Computed values

[DD-RSH-CAM] 2H-tungsten(IV) sulfide (P6_3/mmc, #194), N interstitial: acceptor ionization energy (-1/0) = 0.82 eV, transition level ε(-1/0) measured down from the CBM = 0.80 eV